Calculated properties

Q: What does PBEsol ΔSCF on r²SCAN geometries give for Al on In's site in bixbyite In2O3 (Ia-3) (charge 0, on the In site with 6 O at 2.18 Å, atom: O with 1 Al at 1.98 Å and 3 In at 2.16 to 2.24 Å, 2.0 Å from the defect) (remark: such values missed their lab check)?
A: The O 1s core-level shift (CLS) referenced to the ideal bulk crystal is -0.09 eV.